Q: What does CCSD(T)//PBE0-D3(BJ) give for the gas-phase reaction SiI3N(CH3)2 → CH3NCH2 + SiHI3 (remark: not checked against measurements)?
A: The reaction enthalpy at 298 K is 163.2 kJ/mol.

Q: What does PW6B95-D3(BJ)//ωB97X-D3(BJ) give for the gas-phase protolysis B(CH3)3 + HCOOH → B(CH3)2(OCHO) + CH4?
A: The reaction enthalpy at 298 K is -113.7 kJ/mol.

Task: estimate the CCSD(T)//ωB97X-D3(BJ) result for the abstraction SiH$_2$I$_2$(g) + H(g) → SiHI$_2$(g) + H$_2$(g).
Answer: reaction enthalpy at 298 K -69.0 kJ/mol

Task: estimate the PW6B95-D3(BJ)//ωB97X-D3(BJ) result for the gas-phase ligand exchange TiCpCl3 + Al(CH3)3 → Ti(CH3)CpCl2 + Al(CH3)2Cl (remark: not checked against measurements).
Answer: reaction enthalpy at 298 K -8.4 kJ/mol

Task: estimate the ωB97M(2)//PBE0-D3(BJ) result for the gas-phase reaction Rh(acac)(cod) → Rh(cod) + acac (acac: acetylacetonate, cod: 1,5-cyclooctadiene) (remark: not checked against measurements).
Answer: reaction enthalpy at 298 K 446.4 kJ/mol

Q: What does PW6B95-D3(BJ)//ωB97X-D3(BJ) give for the protolytic elimination of HCl from NiCl$_2$ + HCOOH to form Ni(HCOO)Cl in the gas phase (remark: the same calculation in ωB97M-V missed its lab check on transition metals' reaction enthalpies)?
A: The reaction enthalpy at 298 K is 4.7 kJ/mol.

Q: What does PW6B95-D3(BJ)//ωB97X-D3(BJ) give for the homogeneous gas reaction in which PtCl2(CO)2 oxidatively adds SiH2Cl2 to afford Pt(SiH2Cl)Cl3(CO)2 (remark: the same calculation in ωB97M-V missed its lab check on transition metals' reaction enthalpies)?
A: The reaction enthalpy at 298 K is 123.2 kJ/mol.

Q: What does PBE0-D3(BJ)//ωB97X-D3(BJ) give for the gas-phase reaction WF6 + SiH(OSiH3)3 → WHF5 + SiF(OSiH3)3 (second reactant: a molecular model of a hydride; surface modeled: silica) (remark: not checked against measurements)?
A: The reaction enthalpy at 298 K is 18.0 kJ/mol.

Task: estimate the r²SCAN-D4//ωB97X-D3(BJ) result for the gas-phase oxidative addition Ru(Me-amd)2(CO) + SiH4 → RuH(Me-amd)2(SiH3)(CO) (Me-amd: N,N'-dimethylacetamidinate) (remark: the same calculation in ωB97M-V missed its lab check on transition metals' reaction enthalpies; a species has a lower, rearranged form; the bond is only partly broken in the product).
Answer: reaction enthalpy at 298 K -111.4 kJ/mol

Q: What does r²SCAN-D4//PBE0-D3(BJ) give for the gas-phase reaction ZnH(hmds) → Zn + SiMe3(NHSiMe3) (hmds: bis(trimethylsilyl)amido) (remark: not checked against measurements)?
A: The reaction enthalpy at 298 K is 50.1 kJ/mol.

Q: What does PW6B95-D3(BJ)//ωB97X-D3(BJ) give for the oxidative addition reaction Ni(CO)$_3$ + SiH$_2$Cl$_2$ → NiH(SiHCl$_2$)(CO)$_3$ in the gas phase (remark: the same calculation in ωB97M-V missed its lab check on transition metals' reaction enthalpies; the bond is only partly broken in the product)?
A: The reaction enthalpy at 298 K is -17.0 kJ/mol.

Q: What does ωB97M(2)//PBE0-D3(BJ) give for the gas-phase reaction SiH2I2 + H2O → SiHI2(OH) + H2?
A: The reaction enthalpy at 298 K is -88.4 kJ/mol.